Computed values

[HSE06 ΔSCF on r2SCAN+rVV10 geometries] hydroxylated alpha-phase Al2O3 (0001) with 15.3 × 10¹⁴ bridging OH groups per cm², Zr atom (in C9H24N3Zr; bonded to 3 N, and to 3 O of the surface) of the adsorbed product of the step O-H* + Zr(NEtMe)4 → O-Zr(NEtMe)3* + HNEtMe, at a coverage of 0.73/nm² (remark: its lab check passed, but had no case like this; its calibration, in a metal, may not carry over; the product may have lower forms; less sure for a transition metal in a compound): EB(Zr 3d5/2) (adsorbate-free surface E_vac = 0, calibrated to one experimental line) = 184.41 eV
[HSE06 ΔSCF on r2SCAN+rVV10 geometries] monoclinic ZrO2(-111) hydroxylated to 4.5 bridged OH groups/nm², surface Zr atom (bonded to 6 O, and to F of the adsorbate; 1.5 Å below the adsorbate-free surface's top heavy atom; one of 2 alike) beside intact adsorbed SiF4, at a coverage of 0.75/nm² (remark: its lab check passed, but had no case like this; its calibration, in a metal, may not carry over; a bond of the surface opens; less sure for a transition metal in a compound): EB(Zr 3d5/2) (adsorbate-free surface E_vac = 0, calibrated to one experimental line) = 186.34 eV
[HSE06 ΔSCF on r2SCAN+rVV10 geometries] monoclinic HfO2(001) hydroxylated to 7.6 bridged OH groups/nm², Zr atom (in C9H17N2Zr; bonded to H, 2 N and 6 C, and to 3 O of the surface) of the adsorbed product of the step O-H* + ZrCp(NMe2)3 → O-Zr(C5H5)(NMe2)2* + HNMe2, at a coverage of 0.95/nm² (remark: its lab check passed, but had no case like this; its calibration, in a metal, may not carry over; the product may have lower forms; less sure for a transition metal in a compound): EB(Zr 3d5/2) (adsorbate-free surface E_vac = 0, calibrated to one experimental line) = 186.47 eV
[PBEsol ΔSCF on r2SCAN+rVV10 geometries] Mo(110), with half a layer of O in threefold hollows (2×1), Zr atom (in C9H24N3Zr; bonded to 3 N, H and C, and to 2 O of the surface) of reacted Zr(NEtMe)4 (split into C9H24N3Zr (on Mo and O) and C3H8N (on Mo)), coverage 0.55 per nm² (remark: its lab check passed, but had no case like this; its calibration, in a metal, may not carry over; other products may be lower; less sure for a transition metal in a compound): Zr 3d5/2 core-level binding energy relative to EF (calibrated against one experimental peak) = 180.31 eV
[HSE06 ΔSCF on r2SCAN+rVV10 geometries] AlN(10-10), with one NH2 on each top Al and one H on each top N, Zr atom (bonded to 4 Cl, and to 2 N of the surface) of intact adsorbed ZrCl4, coverage 1.08 per nm² (remark: its lab check passed, but had no case like this; its calibration, in a metal, may not carry over; less sure for a transition metal in a compound): EB(Zr 3d5/2) (adsorbate-free surface E_vac = 0, calibrated to one experimental line) = 186.20 eV
[HSE06 ΔSCF on r2SCAN+rVV10 geometries] bare GaAs(110), Zr atom (bonded to 4 Cl, and to 2 As and Ga of the surface) of intact adsorbed ZrCl4, coverage 0.74 per nm² (remark: its lab check passed, but had no case like this; its calibration, in a metal, may not carry over; less sure, as electrons probably drifted into a level that the hole pulls down; less sure for a transition metal in a compound): EB(Zr 3d5/2) (adsorbate-free surface E_vac = 0, calibrated to one experimental line) = 187.07 eV
[HSE06 ΔSCF on r2SCAN+rVV10 geometries] hydroxylated h-La2O3(0001) with 10.0 OH nm⁻², Zr atom (in C7H11NZr; bonded to N and 5 C, and to 3 O of the surface) of the adsorbed product of the step O-H* + O-Zr(C5H5)(NMe2)2* → (O)2Zr(C5H5)(NMe2)* + HNMe2 (earlier: ZrCp(NMe2)3 binds at O-H and loses NMe2 as HNMe2), at a coverage of 0.83/nm² (remark: its lab check passed, but had no case like this; one of several forms of this termination; the surface is metastable, as it has a lower form; its calibration, in a metal, may not carry over; the product may have lower forms; a little less sure, as it converged slowly; less sure for a transition metal in a compound): EB(Zr 3d5/2) (adsorbate-free surface E_vac = 0, calibrated to one experimental line) = 184.15 eV
[r2SCAN ΔSCF on r2SCAN+rVV10 geometries] amorphous Ta2O5 with 4.7 OH groups/nm², Zr atom (in C9H24N3Zr; bonded to 3 N, and to 2 O of the surface) of the adsorbed product of the step O-H* + Zr(NEtMe)4 → O-Zr(NEtMe)3* + HNEtMe, at a coverage of 0.79/nm² (remark: its lab check passed, but had no case like this; one small patch, and a learned potential made the glass; the surface is metastable, as it has a lower form; its calibration, in a metal, may not carry over; the product may have lower forms; less sure for a transition metal in a compound): EB(Zr 3d5/2) (adsorbate-free surface E_vac = 0, calibrated to one experimental line) = 185.32 eV